Simulation summary

PBEsol predicts that Ru2NiPdSi2 [P4/mmm] has a formation energy of -0.35 eV per atom.

r2SCAN gives Hf₃Zr₂TiPd₆ [Cmm2] a density of states within about 0.4 eV of the Fermi level of 0.862 states/eV per atom.

LAK predicts that Os₂Fe₄GaSn [Amm2] (remark: doubtful: it includes the strain energy of another functional's geometry) has a formation energy of 0.21 eV per atom.

r2SCAN predicts that KAg₃HgC₆N₆ [P312] (remark: doubtful: it relaxed to a cell whose proportions differ from the given one's by over 8%) has a mean electron effective mass of 0.55 electron masses.

PBEsol predicts that Ta₃Fe₂Au [P4/mmm] has an elastic constant C33 of 328.0 GPa, an elastic constant C44 of 90.63 GPa, a Poisson's ratio (Hill average) of 0.347, a longitudinal speed of sound in a polycrystal of 4.646 km/s, a transverse speed of sound in a polycrystal of 2.251 km/s and an elastic Debye temperature of 306.4 K.

SevenNet-l3i5 (machine-learned potential) predicts that AsSbSTe2 [Imm2] has a volume of 27.8 Å³ per atom.

OFR2 gives FeI₄ [I4̄2m] a density of states within about 0.2 eV of the Fermi level of 0.818 states/eV per atom, a spin polarisation near the Fermi level of 86.24 % and a largest spin moment on one atom of 3.308 μB.

bond-order (force field) gives ordered Zn₀.₅Cd₀.₅Te [P4̄m2] (+1.5% uniaxial deformation along [110]) a volume of 30.7 Å³ per atom.